Calculated properties

According to r2SCAN+rVV10, Bi2Se in No. 164 has a barrier to sliding of 5.92 meV/Å² and a barrier to sliding, at the harder gap if there are two of 5.92 meV/Å². At the r²SCAN level, Au2Mg3Zn in No. 164 shows a mean energy of a set of vacancies of 0.29 eV. According to r²SCAN, Ta2WB2 in P4/mbm has a volume of 12 Å³/atom. According to r2SCAN+rVV10, RbSe8V5 in No. 12 has a volume of 21 Å³/atom.